Simulation summary

gaseous MnEt(CO)4, name: tetracarbonyl(ethyl)manganese; B2GP-PLYP-D3(BJ)//ωB97X-D3(BJ) (remark: not checked against measurements); adiabatic EA (anion rearranges during geometry optimization) 1.97 eV; vertical detachment energy of the isomerized anion 3.06 eV
gaseous Zn(allyl)2, name: bis(allyl)zinc; PBE0-D3(BJ)//ωB97X-D3(BJ) (remark: not checked against measurements); adiabatic electron affinity 0.14 eV; anion VDE 0.83 eV
gaseous Ti(O)H2, name: dihydridooxotitanium; r2SCAN-D4//ωB97X-D3(BJ); adiabatic electron affinity 1.67 eV
gaseous NbO2, name: niobium dioxide; B2GP-PLYP-D3(BJ)//ωB97X-D3(BJ) (remark: this method's mean absolute error is over its lab check's limit); adiabatic electron affinity 1.57 eV
gaseous La(OH)(OiPr), name: hydroxo(isopropoxo)lanthanum; ωB97M-V//ωB97X-D3(BJ) (remark: not checked against measurements); adiabatic electron affinity 0.63 eV
gaseous CuCp(NCMe), name: (acetonitrile)(cyclopentadienyl)copper; PBE0-D3(BJ)//ωB97X-D3(BJ) (remark: not checked against measurements; the ion may have a lower form); adiabatic EA (anion rearranges during geometry optimization) 0.27 eV
gaseous ZrFCl, name: chlorofluorozirconium; r2SCAN-D4//ωB97X-D3(BJ) (remark: not checked against measurements; a ground state's spin is unsure; this method's vertical and adiabatic electronic energies are in an impossible order, so at least one is poor); adiabatic electron affinity 0.96 eV
gaseous GaMe2(PH3), name: dimethyl(phosphine)gallium; B2GP-PLYP-D3(BJ)//ωB97X-D3(BJ) (remark: not checked against measurements); AEA (anion consists of loosely bound fragments) 0.75 eV; anion vertical detachment energy (anion consists of loosely bound fragments) 1.36 eV
gaseous Ta(O)H, name: hydridooxotantalum; PBE0-D3(BJ)//ωB97X-D3(BJ) (remark: not checked against measurements; a ground state's spin is unsure; lacks much of the ion's spin-orbit lowering); adiabatic electron affinity 1.22 eV
gaseous NbCl5(NCMe), name: (acetonitrile)pentachloroniobium; r2SCAN-D4//ωB97X-D3(BJ) (remark: not checked against measurements; the ion may have a lower form); AEA (anion consists of loosely bound fragments) 2.64 eV
gaseous Pt(hfac), name: (hexafluoroacetylacetonato)platinum; ωB97M-V//ωB97X-D3(BJ) (remark: not checked against measurements; a ground state's spin is unsure); adiabatic electron affinity 1.94 eV
gaseous LaCl2(NMe3), name: dichloro(trimethylamine)lanthanum; ωB97M-V//ωB97X-D3(BJ) (remark: not checked against measurements; a ground state's spin is unsure); adiabatic electron affinity 0.59 eV
gaseous PdMe(PMe3), name: methyl(trimethylphosphine)palladium; ωB97M-V//ωB97X-D3(BJ) (remark: not checked against measurements); adiabatic electron affinity 1.28 eV
gaseous MoCl4(NCMe), name: (acetonitrile)tetrachloromolybdenum; PBE0-D3(BJ)//ωB97X-D3(BJ) (remark: not checked against measurements; the ion may have a lower form); adiabatic electron affinity 2.38 eV
gaseous Mg(acac), name: (acetylacetonato)magnesium; ωB97M-V//ωB97X-D3(BJ) (remark: not checked against measurements); adiabatic electron affinity 0.65 eV
gaseous Zr(OMe)4(SMe2), name: (dimethyl sulfide)tetramethoxozirconium; ωB97M-V//ωB97X-D3(BJ) (remark: not checked against measurements; more diffuse functions might bind the anion more; the ion is at best metastable); adiabatic electron affinity -0.67 eV; anion VDE 0.13 eV
gaseous AsH(NEt2)2, name: bis(diethylamino)arsine; ωB97M-V//ωB97X-D3(BJ) (remark: not checked against measurements; the ion is at best metastable); adiabatic electron affinity -0.57 eV; anion VDE 0.95 eV
gaseous Cr(CO)4(CNMe), name: tetracarbonyl(methyl isocyanide)chromium; B2GP-PLYP-D3(BJ)//ωB97X-D3(BJ) (remark: not checked against measurements; spin-contaminated); adiabatic electron affinity 0.98 eV; anion VDE 1.46 eV
gaseous V(O)Et2, name: diethyloxovanadium; ωB97M-V//ωB97X-D3(BJ) (remark: not checked against measurements); adiabatic EA (anion rearranges during geometry optimization) 1.25 eV
gaseous Sb(SiMe3)Cl, name: chloro(trimethylsilyl)antimony; ωB97M-V//ωB97X-D3(BJ) (remark: not checked against measurements); adiabatic electron affinity 1.78 eV